Calculated properties

DFT-PBEsol run on Ni10HfCa [P6/mmm, #191], Cd_{Ni} defect (site 1 of 3), x_Cd = 10% finished: DOS within ~0.4 eV of EF = 0.998 states/eV per atom, spin polarization near the Fermi level = -17.36 %, maximum site-projected spin moment = 0.223 μB